- fluorine on the nitrogen site near the Al₂O₃/GaN(0001) interface, Al₂O₃/GaN interface 1, gallium-polar (0001) orientation of the GaN, 0.4 Å into the GaN: TASK (remark: one site in one model; includes a wider rearrangement of the stack; the same calculation in HSE06 missed its lab check) E(+2/0) − E_V, with E_V of GaN 1.88 eV, E(0/-2) − E_V, with E_V of GaN 2.95 eV